Computed values

| Crystal | Symmetry | System | Method | Work function [eV] |
|---|---|---|---|---|
| NbPd | #12 | (100) surface, 18.1 Å film | r2SCAN+SOC | 4.30 |
| CaZn2GaSi | - | slab cut parallel to the (100) plane, about 8 Å thick (on the ordered crystal's own axes), with Sr for the outermost Ca | GGA-PBEsol | 3.73 |
| PtNi4 | #87 | (110) surface, 8.0 Å film | HISS | 4.17 |
| MnFe2Ni3 | C2/m | (100) surface, 7.4 Å film | GGA-PBEsol | 4.42 |
| Ti5InBi2 | #140 | (101) surface, 12.0 Å film | HSE | 3.96 |
| Rh2Pt | I4/mmm | (110) surface, 9.5 Å film | HSE12 | 5.43 |
| CaLaPd4Ga2 | - | (11-20) film, about 9 Å thick, with Ba for the outermost Ca | GGA-PBEsol | 3.17 |
| SrPtGe | P213 | (001) surface, 9.9 Å film | r2SCAN+D3(BJ)+SOC | 3.34 |
| MgAuZn2 | I-4m2 | (100) surface, 10.1 Å film | AM05 | 3.69 |
| Pd5Zn4Al | #123 | (110) surface, 8.8 Å film | HSE12s | 4.63 |
| Y3FeAg | #11 | (010) surface, 7.6 Å film | GGA-PBEsol | 2.98 |
| NbMo4 | #87 | (101) surface, 8.6 Å film | rev-vdW-DF2 | 4.11 |
| V8Ru | I4/mmm | (101) surface, 8.4 Å film | GGA-PBEsol | 3.94 |
| ScPtIn2 | #139 | (100) surface, 11.2 Å film | GGA-PBEsol | 4.06 |
| Sr2Ni2Sn2N | #12 | (010) surface, 10.4 Å film | GGA-PBEsol | 3.70 |
| Ni5Ge | #65 | (010) surface, 20.7 Å film | GGA-PBEsol | 5.02 |